First-principles data

(11-20)-oriented AlInPAs surface [P3m1], 4.1 Å slab; PBE; surface energy 0.42 J/m2